Calculated properties

low-density a-InGaZnO$_{4}$ (ρ = 5.24 g/cm³), Zn atom (bonded to 4 O at 1.94 to 2.10 Å) (the lower in coupling of 2 such), defect-free, melt-quenched sample 6
functional: r²SCAN
remark: such values missed their lab check; a learned potential made the glass; the sign means little, as η is near 1
⁶⁷Zn C_Q: 17.4 MHz
EFG tensor asymmetry: 0.90

amorphous In-Zn-O with In:Zn = 1:3, Zn atom (bonded to 4 O at 1.95 to 2.11 Å), defect-free, melt-quenched sample 1
functional: r2SCAN with semicore states
remark: such values missed their lab check; a learned potential made the glass
⁶⁷Zn C_Q: 17.5 MHz